Simulation summary

NaCdSbS$_3$ [C2/c]; HSE; electronic permittivity 6.16; refractive index 2.48; birefringence 0.126; reflectance below the gap 0.181; electronic polarisability 21.4 Å³ per formula unit
LaTeCl [P4/nmm]; r2SCAN+rVV10; rms displacement along one axis at 298 K (La) 0.089 Å; rms displacement along one axis at 298 K (Te) 0.092 Å; rms displacement along one axis at 298 K (Cl) 0.098 Å
ZnSiP [C2/m], T = 600 K; r²SCAN; median free path (heat carriers) 13 nm; median speed (heat carriers) 3.4 km/s; median lifetime (heat carriers) 3.3 ps
CaNi$_3$(CO$_3$)$_4$ [R32]; r2SCAN+U; rms displacement at 298 K (O, c) 0.123 Å; rms displacement at 298 K (O, perpendicular to c) 0.094 Å
Ca$_4$Ta$_6$O$_{19}$ [I23], free carriers (electrons); HSE06 with spin–orbit coupling; highest power factor over relaxation time (300 K) 3.3 ×10¹⁰ W/(m K² s); highest power factor over relaxation time (600 K) 8.8 ×10¹⁰ W/(m K² s); highest power factor over relaxation time (900 K) 15 ×10¹⁰ W/(m K² s)
BaCuScSe3 [Cmcm]; r²SCAN; rms displacement at 298 K (Ba, a) 0.089 Å; rms displacement at 298 K (Ba, b) 0.105 Å; rms displacement at 298 K (Ba, c) 0.125 Å; rms displacement at 298 K (Cu, a) 0.125 Å; rms displacement at 298 K (Cu, b) 0.116 Å; rms displacement at 298 K (Cu, c) 0.114 Å
Ca$_2$GaAlO$_5$ [Ima2], T = 300 K; r²SCAN; lattice thermal conductivity within one 100 nm grain (a) 3.8 W/(m K); lattice thermal conductivity within one 100 nm grain (b) 3.7 W/(m K); lattice thermal conductivity within one 100 nm grain (c) 4.0 W/(m K)
lead diselenite [P2$_1$/c], T = 300 K; r²SCAN; frequency below which heat is carried in 100 nm grains (50%) 27 cm-1; frequency below which heat is carried in 100 nm grains (90%) 323 cm-1
D019 Ti$_3$In [P6$_3$/mmc]; r²SCAN; plasma energy 2.2 eV; root mean square Fermi speed 0.23 ×10⁶ m/s; states of both spins at Fermi level 0.64 per eV per atom; electron phonon coupling lambda 0.31; transport electron phonon coupling 0.32; phonon energy below which half of the transport coupling lies 22 meV
SrZn2Ti2O7 [Imm2]; r²SCAN; static permittivity 18.6
ScAl$_7$N$_8$ [Cm], hole carriers; r2SCAN with spin–orbit coupling; Seebeck coefficient at 600 K (doping 1e+18 per cm³) 807 μV/K; Seebeck coefficient at 600 K (doping 1e+19 per cm³) 609 μV/K; Seebeck coefficient at 600 K (doping 1e+20 per cm³) 411 μV/K; Seebeck coefficient at 600 K (doping 1e+21 per cm³) 214 μV/K
La4Cu6MgS10 [P-1]; r²SCAN; highest polar longitudinal frequency 341 cm-1
Mg$_2$(AsO$_4$)F [Cc]; r²SCAN; elastic constant (C11) 161 GPa; elastic constant (C12) 64.6 GPa; elastic constant (C13) 84.6 GPa; elastic constant (C22) 210 GPa; elastic constant (C23) 63.4 GPa; elastic constant (C33) 199 GPa
NdSBr [P2$_1$/c]; r2SCAN+rVV10; rms displacement at 298 K (Nd, a) 0.098 Å; rms displacement at 298 K (Nd, b) 0.087 Å; rms displacement at 298 K (Nd, c) 0.097 Å; rms displacement at 298 K (S, a) 0.114 Å; rms displacement at 298 K (S, b) 0.088 Å; rms displacement at 298 K (S, c) 0.093 Å
BaAg$_2$SnSe$_2$S$_2$ [C2]; r2SCAN+rVV10 and r2SCAN (remark: signs depend on the cell's orientation); piezoelectric strain coefficient (d34) -1.6 pC/N; piezoelectric strain coefficient (d36) 9.2 pC/N
Rb$_8$I$_4$Br$_3$Cl [R$\bar{3}$m]; r2SCAN+rVV10; rms displacement at 298 K (Cl, c) 0.186 Å; rms displacement at 298 K (Cl, perpendicular to c) 0.185 Å
Na2Ga2GeSe6 [Fdd2]; r2SCAN+rVV10 and r2SCAN; largest longitudinal e 0.45 C/m²; size of hydrostatic d 1.5 pC/N
iron oxyfluoride [Pnma], T = 300 K; r2SCAN+U; median free path (heat carriers) 19 nm; median speed (heat carriers) 3.1 km/s; median lifetime (heat carriers) 6.1 ps
LaCuHf$_2$N$_4$ [Cmcm], T = 300 K; r²SCAN; median speed (heat carriers along the best direction) 2.0 km/s; median lifetime (heat carriers along the best direction) 4.7 ps
V$_3$O$_5$F [Pmn2$_1$]; r2SCAN+U and HSE06; strongest infrared line 516 cm-1; strongest infrared line's intensity 1609 km/mol; total infrared intensity 12199 km/mol; highest polar longitudinal frequency 827 cm-1
SmCuSb$_2$ [P4/nmm]; r²SCAN; superconducting temperature at other mu star without 4f moments (0.10) 0.41 K; superconducting temperature at other mu star without 4f moments (0.16) 0.00 K
tetragonal trinickel phosphide; r²SCAN; mean linear thermal expansion (100 K) 6.5 ppm/K; mean linear thermal expansion (200 K) 10.5 ppm/K; mean linear thermal expansion (300 K) 11.8 ppm/K; mean linear thermal expansion (400 K) 12.4 ppm/K; mean linear thermal expansion (500 K) 12.7 ppm/K; mean linear thermal expansion (700 K) 13.0 ppm/K; vs measured: linear thermal expansion coefficient = 12.65 10⁻⁶/K (300 to 1073 K)
C$_{20}$H$_{10}$CoN$_{12}$ [P$\bar{1}$]; r2SCAN+rVV10 and HSE06; strongest infrared line 3126 cm-1; strongest infrared line's intensity 7239 km/mol; total infrared intensity 13897 km/mol; highest polar longitudinal frequency 3209 cm-1
C$_8$H$_{10}$N$_4$NiO$_6$S$_2$ [P$\bar{1}$]; r2SCAN+rVV10; rms displacement along one axis at 0 K (Ni) 0.048 Å; rms displacement along one axis at 0 K (C) 0.058 Å; rms displacement along one axis at 0 K (O) 0.069 Å; rms displacement along one axis at 0 K (N) 0.062 Å; rms displacement along one axis at 0 K (H) 0.131 Å; rms displacement along one axis at 0 K (S) 0.057 Å
Na$_4$Mg(SCN)$_6$ [P$\bar{3}$1c]; r²SCAN; highest phonon frequency 2176 cm-1; highest longitudinal phonon frequency at gamma 2173 cm-1; mean phonon frequency 437 cm-1; Debye temperature of the mean phonon frequency 838 K; widest phonon gap 1310 cm-1; zero point energy 81.2 meV/atom
neodymium oxyfluoride [Pnma]; HSE; electronic permittivity 3.41; refractive index 1.85; birefringence 0.012; reflectance below the gap 0.089; electronic polarisability 4.44 Å³ per formula unit; vs measured: NdOF (phase not stated): refractive index = 1.82 (at 589 nm)
BaGaGeH [P3m1], T = 300 K; r²SCAN; lattice thermal conductivity within one 100 nm grain (a) 5.7 W/(m K); lattice thermal conductivity within one 100 nm grain (b) 5.7 W/(m K); lattice thermal conductivity within one 100 nm grain (c) 3.8 W/(m K)
LaGeSbO$_6$ [P312], T = 600 K; r²SCAN; median free path (heat carriers) 13 nm; median speed (heat carriers) 3.0 km/s; median lifetime (heat carriers) 4.4 ps
InGaCrF$_6$ [C2], T = 300 K; r2SCAN+U; median speed (heat carriers along the best direction) 1.3 km/s; median lifetime (heat carriers along the best direction) 1.4 ps
gadolinium aluminate [R$\bar{3}$c], T = 600 K; r²SCAN; lattice thermal conductivity 3.5 W/(m K); isotopically pure lattice thermal conductivity 3.5 W/(m K); lattice thermal conductivity in 100 nm grains 3.2 W/(m K); lattice thermal diffusivity 0.95 mm²/s; isochoric heat capacity 3.69 MJ/(m³ K); heat capacity weighted anharmonic linewidth percent of frequency 6.7
CuGa$_3$As$_2$Se$_2$ [P$\bar{4}$m2], T = 600 K; r²SCAN; lattice thermal conductivity (a) 5.5 W/(m K); lattice thermal conductivity (b) 5.5 W/(m K); lattice thermal conductivity (c) 3.3 W/(m K)
LaMnCrO$_6$ [P$\bar{3}$1c]; r2SCAN+U and HSE06; strongest infrared line 445 cm-1; strongest infrared line's intensity 3412 km/mol; total infrared intensity 11476 km/mol; highest polar longitudinal frequency 741 cm-1